Calculated properties

[a learned potential, at 300 K with vibrations, on a structure that the potential relaxed and DFT didn't] cubic InNi4Pr [F-43m]: V(300 K) from an ML potential including phonons = 15.04 Å3/atom